According to transition-state theory on rev-vdW-DF2//r²SCAN+rVV10, the reaction O-SiH2(NHtBu)* + NH3 → O-SiH(NH2)(NHtBu)* + H2 (co-reactant's ligand exchange; following O-H* + SiH2(NHtBu)2 → O-SiH2(NHtBu)* + tBuNH2; the grafted Si is bonded to one O of the surface) on α-cristobalite SiO2(101) with 4.9 single silanols per nm² (1.63 nm² cell) (remark: r2SCAN+rVV10 missed its lab check on barriers; a higher saddle may lie on the way) has a log_10 k(300 °C) for barrier crossing by the adsorbed reactant (k in s⁻¹) of -1.2 and a log_10 k(400 °C) for barrier crossing by the adsorbed reactant (k in s⁻¹) of 0.6.